{"formula": "3C-SiC", "sg": "F-43m", "case": "Co on Si's site, charge +1, no free-carrier scattering, 1e20 defects/cm³", "xc": "r²SCAN + T-matrix and Boltzmann transport", "remark": "this method missed its lab check on dopants that give free carriers; the defect's scattering is probably a little low; may not be converged in the phonon mesh", "reduction of the lattice thermal conductivity at 300 K [%]": 46, "added thermal resistivity at 300 K [m K/kW]": 1.7}